compound, space group, case, method, remark, result
"h-BN-like ZnO with 50% Mg substitution on the cation sublattice, layers constrained to be planar", -, "εxx = εyy = -1% referred to the wurtzite phase's (0001) plane, one SQS realization, Zn24Mg24O48", r2SCAN meta-GGA, not checked against measurements, energy relative to the wurtzite film 237.9 meV per formula unit
"Ta(NMe2)5 adsorbed on TiN(111), with a full layer of NH in the places of the next N", -, "coverage 0.68 per nm², intact", r2SCAN+rVV10, an idealized termination, net Bader charge on the adsorbate -0.01 e; work function change on adsorption -0.17 eV
Cu (copper), "Fm-3m, #225", "H-N pair (interstitial H and interstitial N), 108 atoms in the defect-free supercell", r2SCAN meta-GGA, -, H-N distance (in the most stable configuration found) 4.38 Å
low-density a-InGaZnO4 (ρ = 4.75 g/cm³), -, "Zn atom (bonded to 4 O at 1.90 to 2.06 Å), undefected host, quenched structure no. 4", LAK on r2SCAN geometries, such values missed their lab check; a learned potential made the glass, quadrupole coupling C_Q of ⁶⁷Zn 35.9 MHz
Al(CH3)BrCl* on Al-terminated Al3Ta(110), -, -, rev-vdW-DF2, -, shortest bond from adsorbate Al to surface Ta 2.80 Å; shortest bond from adsorbate Al to surface Al 2.99 Å; shortest bond from adsorbate Br to surface Al 2.52 Å; shortest bond from adsorbate Cl to surface Al 2.35 Å; Al-Br bond length within the adsorbate 2.57 Å; Al-C bond length within the adsorbate 1.98 Å
"atomic O adsorbed on 4H-SiC(000-1), with one H on each top C atom", -, coverage 1.02 per nm², r2SCAN+rVV10, "at best metastable, as a reacted form is lower in r2SCAN+rVV10; a bond of the surface opens", deformation energy of the surface 2.86 eV; interaction energy of the deformed adsorbate and surface -6.31 eV; nonlocal dispersion term of the adsorption energy -0.09 eV; zero-point energy change on adsorption 0.11 eV; highest harmonic wavenumber of the adsorbate 1169 cm-1
amorphous Al2O3 surface bearing 7.2 OH groups per nm², -, "reaction O-[C4H12NSi]* + HfCl4 → O-HfCl3* + [C4H12NSi]Cl at a full inhibitor layer of bis(dimethylamino)dimethylsilane (bound by SiMe2(NMe2)2 + H* → SiC4H12N* + C2H7N; 1.8 per nm²), cell footprint 1.11 nm²", optB88-vdW//r2SCAN+rVV10, not checked against measurements; one patch of a glass that a learned potential made; the slab has a lower form, reaction energy (from the separated reactants to the adsorbed products) -0.33 eV
gaseous ReCl5, -, -, PW6B95-D3(BJ)//ωB97X-D3(BJ), "the singlet is spin-contaminated, so the true gap may be twice this; strong spin-orbit coupling is left out", energy of the singlet relative to the triplet 27.5 kJ/mol
gaseous InMeEt⁺, -, "singlet, cation of: ethyl(methyl)indium", ωB97X-D3(BJ), -, zero-point energy 2.764 eV
amorphous GaZnO_x (Ga/Zn = 2/1), -, "Zn atom (neighbours O at 1.93, 1.99 and 2.09 Å; H at 1.72 Å; nearest metal Zn at 2.71 Å; 1.72 Å from the defect) at interstitial H (charge -1; as H on metal; nearest metals Zn at 1.7 Å, Zn at 1.8 Å, Zn at 1.9 Å, Ga at 3.1 Å and Ga at 3.5 Å)", r2SCAN ΔSCF, "not checked against measurements; a learned potential made the glass; usually not the lowest form at this charge; includes a lasting rearrangement of the glass; without the cell's charged background, about 0.2 eV higher per unit of positive charge", core-level Zn 2p binding-energy shift (relative to its element's mean in the defect-free film) 0.07 eV
"orthorhombic Hf0.5Zr0.5O2 film between (001)-oriented tungsten electrodes, with 6.0 extra oxygen atoms per square nanometer", -, model's 3 W atoms bonded to nine W and one O in the electrode in a stack, PBEsol on r2SCAN geometries, "atoms' shifts narrowly missed their lab check; one small model of the interface; the stack has a lower, rebuilt form", mean initial-state W 4f binding-energy shift (relative to the mean line inside the electrode) 0.18 eV; lowest initial-state W 4f binding-energy shift (relative to the mean line inside the electrode) 0.11 eV; highest initial-state W 4f binding-energy shift (relative to the mean line inside the electrode) 0.22 eV
a free-standing (011) film of 8 cation layers cut from polar orthorhombic (Pca21) ZrO2, -, "polar axis c, with 2 × (OH⁻ added on the positive face and H⁺ added on the negative face) per 38 Å² cell", r2SCAN+rVV10, "not checked against measurements; includes the effect of the field from its faces' net charge; rough, as the bare film leaves this phase", "energy change from the bare film (per pair of charges put on the faces, taking up H2O, negative if favorable) -1.077 eV"
outward hopping of atomic H at the Mo(110) facet, -, "adsorbed hydrogen at 14.3 atoms per nm² (8 per cell), only the most loosely bound atom below the surface, moving from its most favorable site between 2.15 and 4.3 Å deep to the most favorable one at most 2.15 Å deep", rev-vdW-DF2, not checked against measurements, overall barrier (without zero-point energy) 0.27 eV; zero-point correction to the barrier -0.04 eV; rate prefactor (300 °C) 1.1e+13 s⁻¹
the gas-phase dissociative ionization e⁻ + RuH(CO)3 → Ru(CO)3 + H⁺ + 2 e⁻, -, -, r2SCAN-D4//ωB97X-D3(BJ), not checked against measurements, thermochemical threshold energy at 0 K 16.18 eV
reaction N2* → 2 N* on Si-terminated CoSi2(111) precovered with 16.1 Si per nm², -, 1.12 nm² of surface per periodic cell, optB88-vdW//rev-vdW-DF2, "the same calculation in rev-vdW-DF2 missed its lab check on clean surfaces' barriers; the surface itself rearranges; the products may have a lower form, or attract", reverse activation barrier from the separately adsorbed products 1.27 eV
TiSi2 (titanium disilicide), "Cmcm, #63", "F trapped at a vacancy of Si, lowest-energy V_Si site, F coordination: 3 Ti + 3 Si, incl. E_f(V_Si), μ_F from HF with H2 released, μ_Si from pure Si", RPBE on rescaled r2SCAN geometries, not checked against measurements, solution energy (without zero-point energy) 1.86 eV; solution energy (with zero-point energy from r2SCAN) 1.81 eV